| crystal | space group | system | method | remark | structural relaxation energy of the q = +1 state from the atomic positions of the q = 0 state [eV] | S_HR in charge state +1, from the geometry of charge state 0 | effective vibrational quantum ħΩ at charge +1 along the generalized coordinate Q between charge states +1 and 0 [meV] | structural relaxation energy of the q = 0 state from the atomic positions of the q = +1 state [eV] | S_HR in charge state 0, from the geometry of charge state +1 | effective vibrational quantum ħΩ at charge 0 along the generalized coordinate Q between charge states +1 and 0 [meV] |
|---|---|---|---|---|---|---|---|---|---|---|
| monoclinic HfO2 | P21/c | N on O's site next to a vacancy of O, on the O site with 4 Hf neighbours at a mean 2.20 Å and the O site with 3 Hf neighbours at a mean 2.08 Å, net spin 0 μB at charge +1 and 1 μB at charge 0 | DFT (r2SCAN) | such values missed their lab check | 1.13 | 38 | 25 | 1.08 | 36 | 25 |